Simulation summary

At the r²SCAN level, LaRu2SbN (Cmcm) shows a principal EFG component Vzz at the La site of 2.54 ×10²¹ V/m², an EFG asymmetry (La) of 0.41, a magnitude of e²qQ/h at the La site of 12.6 MHz, a highest La NQR frequency of 2.66 MHz, a principal EFG component Vzz at the Ru site of 3.88 ×10²¹ V/m² and an EFG asymmetry (Ru) of 0.37.

At the r²SCAN level, Nb2RuPt6 (C2/m) shows an optical reflectivity R at 450 nm of 63 %, an optical reflectivity R at 550 nm of 60 %, an optical reflectivity R at 633 nm of 60 % and an optical reflectivity R at 650 nm of 61 %.

At the r²SCAN level, intermetallic Pt4Ag (R-3m) shows an interband part of Im ε(ω) at a photon energy of 3 eV of 11 and an interband part of Im ε(ω) at a photon energy of 5 eV of 4.6.

At the r2SCAN+rVV10 level, rubidium cerium titanium telluride (Rb3Ce3TiTe8) (R-3m) shows a computed Eg of 0.2 eV.

According to r2SCAN+rVV10, bismuth copper aluminum selenide (BiCu2AlSe4) (I-42m) has a principal EFG component Vzz at the Bi site of 14.6 ×10²¹ V/m², an EFG asymmetry (Bi) of 0.00, a magnitude of e²qQ/h at the Bi site of 149 MHz, a highest Bi NQR frequency of 24.8 MHz, a principal EFG component Vzz at the Cu site of 0.25 ×10²¹ V/m² and an EFG asymmetry (Cu) of 0.00.

At the r²SCAN level, Ti4NbNi5Sn5 (R3m) shows a volume-specific absorption cross-section σ_abs/V of a small sphere in H₂O (400–700 nm) of 10 μm²/μm³ and a volume-specific absorption cross-section σ_abs/V of a small sphere in H₂O (700–1350 nm) of 1.1 μm²/μm³.

According to HSE06, sodium silver selenide (NaAgSe) (P4/nmm) has a computed direct band gap of 0.94 eV and a computed Eg^SOC of 0.85 eV.

According to r²SCAN, silver niobium sulfide (AgNbS3) (Cmcm) has a mean Bader effective charge QB of Ag of 0.47 e, a mean Bader effective charge QB of Nb of 1.94 e and a mean Bader effective charge QB of S of -0.80 e.

At the r²SCAN level, Na2MgGeSe4 (I-42m) shows a valence-band separation Ev1 − Ev2 of 0.20 eV.

According to r²SCAN, Fe3Ni (P2/m) has a m(Ni) of 0.95 μB.

According to r2SCAN shifted to the HSE06 gap+SOC, K2Mg2BiSb (P4mm) has a n(0) of 2.86, an electronic part of the relative permittivity (εel) of 8.15, a real part of the complex refractive index at 589 nm of 3.51, a long-wavelength Δn of 0.116, an optical birefringence at 589 nm of 0.181 and an optical absorption edge at 1 μm⁻¹ (direct transitions only) of 1.33 eV.

According to r²SCAN, intermetallic YRh2Al9 (I4_1/amd) has a principal EFG component Vzz at the Y site of -2.70 ×10²¹ V/m², an EFG asymmetry (Y) of 0.00, a principal EFG component Vzz at the Rh site of 3.94 ×10²¹ V/m² and an EFG asymmetry (Rh) of 0.24.

According to r²SCAN, RbSbClF3 (P-1) has a mean Bader effective charge QB of Rb of 0.92 e, a mean Bader effective charge QB of Sb of 2.11 e, a mean Bader effective charge QB of Cl of -0.73 e and a mean Bader effective charge QB of F of -0.76 e.

At the r²SCAN level, CaLa3Fe (Pm-3m) shows an average Bader volume per Ca atom of 28.1 Å^3, an average Bader volume per La atom of 38.8 Å^3 and an average Bader volume per Fe atom of 29.1 Å^3.

At the r²SCAN level, LaTa2N4 (Cmcm) shows a bulk modulus K of 251 GPa.

At the r2SCAN+SOC level, magnesium nickel boride (Mg2Ni6B) (Fm-3m) shows a Ni orbital magnetic moment (spin quantization axis along a) of 0.008 μB.

According to r²SCAN, wilkmanite (trinickel tetraselenide) (C2/m) has a bulk modulus K of 82 GPa.

At the r2SCAN+rVV10 level, cesium calcium ytterbium arsenide (Cs2CaYbAs2) (P-4m2) shows an interband part of Im ε(ω) at a photon energy of 0.5 eV of 0.71, an interband part of Im ε(ω) at a photon energy of 0.75 eV of 2.3, an interband part of Im ε(ω) at a photon energy of 1 eV of 3.2, an interband part of Im ε(ω) at a photon energy of 1.25 eV of 2.2, an interband part of Im ε(ω) at a photon energy of 1.5 eV of 1.2 and an interband part of Im ε(ω) at a photon energy of 2 eV of 0.54.

According to r²SCAN, strontium platinum silicide (Sr3Pt4Si4) (Immm) has an elastic tensor component C11 of 178 GPa, an elastic tensor component C12 of 59.8 GPa, an elastic tensor component C13 of 91.8 GPa, an elastic tensor component C22 of 126 GPa, an elastic tensor component C23 of 74.4 GPa and an elastic tensor component C33 of 187 GPa.

At the r2SCAN+rVV10 level, potassium plutonium selenide (K2PuSe3) (C2/m) shows a formation energy per atom of -1.6 eV/atom.

At the r²SCAN level, calcium platinum gallium phosphide (Ca2Pt7GaP3) (I-4m2) shows a DOS at the Fermi level (SOC included) of 0.30 per eV per atom.

According to r2SCAN shifted to the HSE06 gap, BaCaHg2F8 (I-4m2) has an optical absorption edge at 1 μm⁻¹ (direct transitions only) of 5.19 eV, a computed absorption onset relative to the band gap of 0.84 eV, an optical absorption edge at 10 μm⁻¹ (direct transitions only) of 5.62 eV, an α_dir(589 nm) of 0.00 per μm and a limiting efficiency of a 0.5-micrometre-thick solar cell based on the direct absorption spectrum of 0.0 %.

At the r²SCAN level, intermetallic Pt3Cu4Au (I4/mmm) shows a shortest Pt–Cu distance of 2.62 angstrom and a shortest Cu–Au distance of 2.66 angstrom.

At the r²SCAN level, intermetallic Sc3Au2Ga3 (P-62m) shows a Drude plasma energy ħΩ_p of 4.33 eV, a root-mean-square Fermi velocity of 5.48 ×10⁵ m/s, a ρ0λ product of 14.9 ×10⁻¹⁶ Ω m², a lowest Drude plasma frequency of 3.20 eV, a maximum plasma energy ħω_p of 5.99 eV and a figure of merit ρλ along the optimal transport axis of 8.40 ×10⁻¹⁶ Ω m².